SCAN predicts that a neutral Tl-site vacancy in Na2AgTlF6 (R3) (40-atom cell, from the pure elements) (remark: doubtful: it includes the strain energy of another functional's geometry) has a formation energy of 3.51 eV.
HSE06 hybrid DFT predicts that a neutral Cu vacancy (next to 4 As, 2 Cu and 8 Pd) in Pd4Cu3As (I4/mmm) (32-atom cell, from the pure elements) (remark: doubtful: it includes the strain energy of another functional's geometry) has a formation energy of 0.31 eV.
PET-OMAD-S (machine-learned potential) predicts that a neutral La-site vacancy in LaY4 (R-3m) (35-atom cell, Y-rich) has a formation energy of 0.91 eV.
DFT (PBEsol) predicts that a neutral Ge antisite on the Si site in LaRu2GeSi (I4mm) (25-atom cell, from the pure elements) has a formation energy of 0.55 eV.
HSE06 hybrid DFT gives a neutral interstitial Cu atom in KCaCl3 (potassium calcium chloride) (Cmcm) (30-atom cell, from the pure elements) (remark: doubtful: it includes the strain energy of another functional's geometry) a formation energy of 4.12 eV.
vdW-DF-cx gives a neutral Au-site vacancy in Ta4AuSiC2 (P-6m2) (32-atom cell, from the pure elements) (remark: doubtful: it includes the strain energy of another functional's geometry) a formation energy of 2.67 eV.
r2SCAN+SOC predicts that a neutral Nb interstitial in HfNb5C4 (P-1) (30-atom cell, from the pure elements) (remark: doubtful: it includes the strain energy of another functional's geometry) has a formation energy of 5.21 eV.
DFT (PBEsol) predicts that a neutral Ge antisite on the Al site in Co6AlGe (P4/mmm) (32-atom cell, from the pure elements) has a formation energy of 0.47 eV.
WC predicts that a neutral Li interstitial in In4As3Sb (Pmm2) (32-atom cell, from the pure elements) (remark: doubtful: it includes the strain energy of another functional's geometry) has a formation energy of -0.71 eV.
DFT (PBEsol) gives a neutral C-site vacancy in Sn3Ge4C (P3m1) (32-atom cell, from the pure elements) (remark: doubtful) a formation energy of -2.51 eV.
r2SCAN meta-GGA predicts that a neutral interstitial Ar atom in KAuHgS2 (P-1) (30-atom cell, from the pure elements) (remark: doubtful: it includes the strain energy of another functional's geometry) has a formation energy of 1.60 eV.
DFT (PBEsol) predicts that a neutral Au vacancy (13-fold site) in Au4CuGa2 (Pbam) (28-atom cell, from the pure elements) has a formation energy of 0.58 eV.